{"formula": "Ir7Sc", "sg": "Fm-3m", "xc": "r2SCAN", "ρ [g/cm^3]": 19.87, "decomposition energy ΔEd (compound minus competing phases) [meV/atom]": -61, "cohesive energy Ec [eV/atom]": 7.10, "DOS at EF [per eV per atom]": 0.62}
{"formula": "Pt3NdB", "sg": "P4mm", "xc": "r2SCAN", "ρ [g/cm^3]": 14.98, "decomposition energy ΔEd (compound minus competing phases) [meV/atom]": -40, "DOS at EF [per eV per atom]": 0.12}
{"formula": "V47MgN24", "sg": "Cm", "xc": "r2SCAN", "ρ [g/cm^3]": 6.13, "decomposition energy ΔEd (compound minus competing phases) [meV/atom]": 16, "cohesive energy Ec [eV/atom]": 5.74, "DOS at EF [per eV per atom]": 0.49}
{"formula": "Nb2ThN4", "sg": "Cmcm", "xc": "r2SCAN", "ρ [g/cm^3]": 9.07, "decomposition energy ΔEd (compound minus competing phases) [meV/atom]": 76, "cohesive energy Ec [eV/atom]": 6.87, "DOS at EF [per eV per atom]": 0.21}